DD-PBE0 on HSE06 geometries run on alpha-alumina, substitutional C on the O site adjacent to substitutional Cl on the O site, charge 0, spin 1/2, about C1 symmetry, nucleus: Al with 5 O at 1.89 to 2.06 Å and 1 C at 1.91 Å, 1.91 Å from the atom with the most spin (remark: the isotropic part lacks core polarization) finished: a_iso(²⁷Al) = -17.5 MHz, ²⁷Al dipolar hyperfine coupling b (A∥ = a_iso + 2b) = 2.77 MHz
DD-PBE0 on HSE06 geometries run on wurtzite aluminum nitride, substitutional Ta on the Al site, charge -1, spin 3/2, about Cs symmetry, nucleus: Al with 4 N at 1.82 to 1.90 Å, 3.21 Å from the atom with the most spin, mean of 2 alike (remark: sensitive to the k-mesh; the isotropic part lacks core polarization) finished: a_iso(²⁷Al) = 20.4 MHz, ²⁷Al dipolar hyperfine coupling b (A∥ = a_iso + 2b) = 1.00 MHz